{"formula": "cubic La3CaTe4", "sg": "Pm-3m", "xc": "r2SCAN+rVV10, for the best-conducting or the mean polarisation", "remark": "above a zero of ε1 at 1.67 eV that is too damped to count", "lowest plasmon excitation energy (polarization-averaged or polarized along the best-conducting direction) [eV]": 10.09}
{"formula": "orthorhombic HfZnCdS4", "sg": "Imma", "xc": "r2SCANh", "net magnetization [Bohr magnetons per atom]": 0.00}
{"formula": "rhombohedral MgSb2Te2Se2", "sg": "R-3m", "xc": "vdW-DF-cx", "atomic volume [Å3/atom]": 27.6}
{"formula": "monoclinic MoLaBa2O6", "sg": "C2/m", "xc": "r2SCAN+U", "atomic volume [Å3/atom]": 16.0}